DFT results

At the r2SCAN meta-GGA level, an O atom (bonded to 2 In and 1 Ga; 3.72 Å from the defect) at an O vacancy holding one H (charge +1; as H on metal; the missing O was bonded to 1 In, 1 Ga and 1 Zn; nearest metals Ga at 2.0 Å, In at 2.1 Å, Zn at 2.7 Å, In at 3.1 Å and Ga at 3.4 Å) in InGaZnO4 (amorphous, quench rate = 270 K/ps) (remark: such values missed their lab check; a learned potential made the glass) shows a C_Q (e²qQ/h) of ¹⁷O of 5.30 MHz and a quadrupole asymmetry parameter η of 0.71.